When a substitutional nitrogen impurity (N_O) in amorphous In-Ga-Zn-O of composition In:Ga:Zn = 3:1:1 (mean over sites, Fermi level at the conduction band minimum, against ½N₂ and ½O₂) is calculated with DD-PBE0 (remark: a learned potential made the glass; not checked against measurements, and a related check on crystals missed; a single hole may be bound too weakly), the energy required to form the defect in charge state 0 is 4.66 eV.
When Ti(CH3CH(CH3)O)3 adsorbed on Si-terminated C54-TiSi2(111) is calculated with r2SCAN+rVV10//rev-vdW-DF2 (remark: the same calculation in rev-vdW-DF2 missed its lab check), the ΔE_form (ref. Ti(s), CH₄(g), H₂O(g), H₂(g)) is 1.82 eV.
When BHF adsorbed on the Mo(321) surface is calculated with optB88-vdW//rev-vdW-DF2 (remark: the same calculation in rev-vdW-DF2 missed its lab check), the reaction energy to form it from the gases BH₃, HF and H₂ is -3.06 eV.
When adsorbed SiF₃ on the Mo–Si-terminated t-MoSi₂(110) surface (t = tetragonal) is calculated with r2SCAN+rVV10//rev-vdW-DF2 (remark: the same calculation in rev-vdW-DF2 missed its lab check), the reaction energy to form it from the gases HF, SiH₄ and H₂ is -5.14 eV.
We ran r2SCAN on interstitial oxygen in amorphous indium gallium zinc oxide (In:Ga:Zn = 2:1:1) (peroxo site (q = 0 geometry), O(1)–In 2.12/2.22 Å, O(2)–Zn 2.01 Å, O(2)–In 2.16 Å, EF = E_CBM, vs. ½O₂) (remark: a learned potential made the glass; not checked against measurements, and a related check on crystals missed; one site in one model) and found that its energy required to form the defect in charge state 0 is 0.39 eV and its energy required to form the defect in charge state -2 is 0.10 eV.
When NH₂ adspecies on the Si termination of Mo₃Si(110) is calculated with r2SCAN+rVV10//rev-vdW-DF2 (remark: the same calculation in rev-vdW-DF2 missed its lab check), the reaction energy of formation from gaseous NH₃ and gaseous H₂ is -0.90 eV.
When F-doped amorphous In-Ga-O (one F_O, In:Ga = 1:2) (relative to half a molecule each of F₂ and O₂, electron chemical potential at the CBM, O site with original nearest neighbours Ga at 1.81, 1.86 Å and In at 2.06 Å) is calculated with HSE06 (remark: a learned potential made the glass; not checked against measurements; one site in one model), the energy required to form the defect in charge state +1 is -0.18 eV.
We ran rev-vdW-DF2 on CH₃C(CH₂)C(CH₂)(CH₃)O adsorbed on the Ru(0001) surface (remark: this method missed its lab check) and found that its reaction energy to form it from the gases CH₄, H₂O and H₂ is 3.96 eV.